Simulation summary

Calculations on orthorhombic Ga₂S₃ in No. 36 with HSE06+D3(BJ) yield a computed band gap of 2.64 eV. When Ga2S3 (α, monoclinic, Cc) is measured, the optical gap is 3.44 eV. Calculations on tetragonal ZnO in No. 87 with HSE06 yield a computed band gap of 2.78 eV. Measurements on ZnO (hexagonal) find a band gap of 3.3 eV (298 K, direct, approximate).